Simulation summary

| crystal | space group | method | main Raman peak position [cm-1] | percentage of the total Raman spectral area in the strongest line | scattering efficiency per unit path length and solid angle of the strongest Raman peak [×10⁻⁹ per cm per sr] | spectrally integrated Raman efficiency (all bands) [×10⁻⁹ per cm per sr] | mean ε_∞ |
|---|---|---|---|---|---|---|---|
| dicesium trisulfide | #36 | r2SCAN+rVV10 and r2SCAN | 465 | 31 | 530 | 1700 | 3.70 |
| ZnIn2SeS3 | P1 | r2SCAN+rVV10 and r2SCAN | 182 | 33 | 1500 | 4500 | 5.92 |
| Ca1 O4 Zn3 | #8 | r2SCAN meta-GGA | 548 | 23 | 39 | 160 | 4.01 |
| Ag1 La3 S7 Si1 | #173 | r2SCAN meta-GGA | 392 | 20 | 290 | 1400 | 6.49 |